Simulation summary

At the r2SCAN level, trüstedtite (trinickel tetraselenide) shows a Hill-averaged Poisson ratio of 0.338, a longitudinal wave speed c_L in a polycrystal of 4.826 km/s, a polycrystalline shear wave velocity of 2.385 km/s and a Θ_D (elastic) of 307.3 K.
According to B1WC, SrTiIrAl [F-43m] has a Hill-averaged Poisson ratio of 0.439.
At the r2SCAN level, VSi [P213] shows a Hill-averaged Poisson ratio of 0.304, a longitudinal wave speed c_L in a polycrystal of 7.781 km/s, a polycrystalline shear wave velocity of 4.126 km/s and a Θ_D (elastic) of 582.8 K.
At the r2SCAN level, LaPd4Ag [F-43m] shows a Hill-averaged Poisson ratio of 0.352, a longitudinal wave speed c_L in a polycrystal of 4.244 km/s, a polycrystalline shear wave velocity of 2.026 km/s and a Θ_D (elastic) of 257.0 K.
At the rVV10 level, helium (He) [Fm-3m] (at 4 GPa) shows a Hill-averaged Poisson ratio of 0.338.
At the vdW-DF2 level, Cs2TlAlCl6 [Fm-3m] (on the lattice of Cs2TlRhCl6) shows a Hill-averaged Poisson ratio of 0.352, a longitudinal wave speed c_L in a polycrystal of 3.418 km/s, a polycrystalline shear wave velocity of 1.634 km/s and a Θ_D (elastic) of 172.5 K.
At the optPBE-vdW level, ZrPd7 [Fm-3m] (at 3 GPa) shows a Hill-averaged Poisson ratio of 0.347, a longitudinal wave speed c_L in a polycrystal of 4.856 km/s, a polycrystalline shear wave velocity of 2.352 km/s and a Θ_D (elastic) of 314.1 K.
According to r2SCAN, BaTlO3 [Pm-3m] has a Hill-averaged Poisson ratio of 0.288, a longitudinal wave speed c_L in a polycrystal of 4.748 km/s, a polycrystalline shear wave velocity of 2.592 km/s and a Θ_D (elastic) of 342.7 K.
According to N12, MgNbOsAl [F-43m] has a Hill-averaged Poisson ratio of 0.308, a longitudinal wave speed c_L in a polycrystal of 5.537 km/s, a polycrystalline shear wave velocity of 2.917 km/s and a Θ_D (elastic) of 391.3 K.
At the r2SCAN level, Hf4GaS8 [F-43m] shows a Hill-averaged Poisson ratio of 0.275, a longitudinal wave speed c_L in a polycrystal of 3.695 km/s, a polycrystalline shear wave velocity of 2.058 km/s and a Θ_D (elastic) of 244.8 K.
According to rVV10, neon (Ne) [Fm-3m] has a Hill-averaged Poisson ratio of 0.300.
As measured, NbCo2 (Fd-3m) has a Debye temperature of 495 K (MgCu2 type, calorimetric, extrapolated to 0 K). According to HSE12, C15 NbCo2 has a Hill-averaged Poisson ratio of 0.327, a longitudinal wave speed c_L in a polycrystal of 6.313 km/s, a polycrystalline shear wave velocity of 3.201 km/s and a Θ_D (elastic) of 463.0 K.
According to PBEsol, Mg4La4CdHg3In4 [P-43m] has a Hill-averaged Poisson ratio of 0.371, a longitudinal wave speed c_L in a polycrystal of 3.180 km/s, a polycrystalline shear wave velocity of 1.441 km/s and a Θ_D (elastic) of 164.9 K.
At the AM05 level, NaCl-type copper hydride (remark: doubtful) shows a Hill-averaged Poisson ratio of 0.345, a longitudinal wave speed c_L in a polycrystal of 5.480 km/s, a polycrystalline shear wave velocity of 2.665 km/s and a Θ_D (elastic) of 467.1 K.
According to PBEsol, Hf4O [Pm-3m] has a Hill-averaged Poisson ratio of 0.261, a longitudinal wave speed c_L in a polycrystal of 4.401 km/s, a polycrystalline shear wave velocity of 2.503 km/s and a Θ_D (elastic) of 319.0 K.
In experiments on LaCu5 (Haucke compound, P6/mmm), the Debye temperature is 258.9 K (polycrystal, calorimetric, low-temperature calorimetry). At the HSE06 level, LaCu5 [F-43m] shows a Hill-averaged Poisson ratio of 0.384, a longitudinal wave speed c_L in a polycrystal of 3.847 km/s, a polycrystalline shear wave velocity of 1.668 km/s and a Θ_D (elastic) of 223.6 K.
According to r2SCAN, Hf4BC3 [Pm-3m] has a Hill-averaged Poisson ratio of 0.214, a longitudinal wave speed c_L in a polycrystal of 6.026 km/s, a polycrystalline shear wave velocity of 3.635 km/s and a Θ_D (elastic) of 511.8 K.
At the PBEsol level, B3 beryllium selenide shows a Hill-averaged Poisson ratio of 0.225, a longitudinal wave speed c_L in a polycrystal of 5.916 km/s, a polycrystalline shear wave velocity of 3.526 km/s and a Θ_D (elastic) of 452.6 K.
At the HSE06 level, Rb3CoH6 [Fm-3m] shows a Hill-averaged Poisson ratio of 0.251, a longitudinal wave speed c_L in a polycrystal of 3.592 km/s, a polycrystalline shear wave velocity of 2.071 km/s and a Θ_D (elastic) of 274.2 K.
According to HSE06, HfPdPb [F-43m] has a Hill-averaged Poisson ratio of 0.303, a longitudinal wave speed c_L in a polycrystal of 4.005 km/s, a polycrystalline shear wave velocity of 2.128 km/s and a Θ_D (elastic) of 253.3 K.
At the PBEsol level, CoIrNiAl [Pmmm] shows a Hill-averaged Poisson ratio of 0.320, a longitudinal wave speed c_L in a polycrystal of 5.354 km/s, a polycrystalline shear wave velocity of 2.757 km/s and a Θ_D (elastic) of 401.7 K.
According to PBEsol, ScAl3N4 [P-43m] has a Hill-averaged Poisson ratio of 0.312, a longitudinal wave speed c_L in a polycrystal of 9.358 km/s, a polycrystalline shear wave velocity of 4.889 km/s and a Θ_D (elastic) of 723.0 K.
At the HSE06 level, NbRh4Al [F-43m] shows a Hill-averaged Poisson ratio of 0.355, a longitudinal wave speed c_L in a polycrystal of 5.897 km/s, a polycrystalline shear wave velocity of 2.797 km/s and a Θ_D (elastic) of 380.0 K.
According to PBEsol, Cs2SiH6 [Fm-3m] has a Hill-averaged Poisson ratio of 0.287, a longitudinal wave speed c_L in a polycrystal of 3.049 km/s, a polycrystalline shear wave velocity of 1.667 km/s and a Θ_D (elastic) of 219.1 K.
According to r2SCAN, Ga2CS [I-42d] (remark: doubtful) has a Hill-averaged Poisson ratio of 0.244 and a longitudinal wave speed c_L in a polycrystal of 6.587 km/s.
According to HSE06, Rb3NiH6 [Fm-3m] has a Hill-averaged Poisson ratio of 0.386, a longitudinal wave speed c_L in a polycrystal of 2.730 km/s, a polycrystalline shear wave velocity of 1.176 km/s and a Θ_D (elastic) of 154.9 K.
According to r2SCAN, cubic Laves phase LaIr2 has a Hill-averaged Poisson ratio of 0.338, a longitudinal wave speed c_L in a polycrystal of 4.289 km/s, a polycrystalline shear wave velocity of 2.121 km/s and a Θ_D (elastic) of 265.3 K.
According to HSE06, Cs2PdH6 [Fm-3m] (on the lattice of Rb2PdH6) has a Hill-averaged Poisson ratio of 0.398, a longitudinal wave speed c_L in a polycrystal of 2.785 km/s, a polycrystalline shear wave velocity of 1.148 km/s and a Θ_D (elastic) of 148.9 K.
According to PBEsol, TiV4Nb [F-43m] has a Hill-averaged Poisson ratio of 0.445, a longitudinal wave speed c_L in a polycrystal of 5.602 km/s, a polycrystalline shear wave velocity of 1.759 km/s and a Θ_D (elastic) of 244.6 K.
At the LDA level, FeCu2Ga [P4/mmm] shows a Hill-averaged Poisson ratio of 0.313, a longitudinal wave speed c_L in a polycrystal of 5.677 km/s, a polycrystalline shear wave velocity of 2.963 km/s and a Θ_D (elastic) of 440.0 K.
At the r2SCAN level, rhombohedral lanthanum aluminate shows a Hill-averaged Poisson ratio of 0.313, a longitudinal wave speed c_L in a polycrystal of 6.969 km/s, a polycrystalline shear wave velocity of 3.633 km/s and a Θ_D (elastic) of 546.1 K.
In the lab, CaSiO3 (wollastonite, P-1) shows a longitudinal speed of sound of 7.48 km/s, a transverse speed of sound of 4.26 km/s and a Debye temperature of 594 K (from elastic constants). At the HISS level, davemaoite (calcium metasilicate) [Pm-3m] shows a Hill-averaged Poisson ratio of 0.219, a longitudinal wave speed c_L in a polycrystal of 10.77 km/s, a polycrystalline shear wave velocity of 6.462 km/s and a Θ_D (elastic) of 1025 K.